compound & space group & case & lab value & theory & remark & electron affinity [eV] \\
\hline
GeBiSbTe4 & - & freestanding sheet & - & PBEsol & - & 4.32 \\
(001) GeSiO4 surface & P2_1/c & 4.7 Å thick film & - & vdW-DF-cx & - & 4.00 \\
aluminium arsenide (AlAs) & - & (10-10)-oriented film, thickness t ≈ 14 Å & - & HSE06 & - & 3.65 \\
(010) SnGeS2 surface & Cm & 7.8 Å thick film & - & revPBE & - & 3.59 \\
Sb2SSeTe & R3m & sheet, 3 layers & - & LAK & doubtful & 4.34 \\
cadmium dichloride (CdCl2) & R-3m & freestanding sheet, 3-layer slab & - & PBE & - & 4.32 \\
CdGeAs2 & - & (110) film, about 8 Å thick (on the ordered crystal's own axes) & - & PBEsol & - & 4.42 \\
greenockite (cadmium monosulfide) & - & (10-10) face, 3.6 Å thick film & CdS (P63mc): electron affinity = 4.5 eV & PBE+D3(BJ) & - & 3.73 \\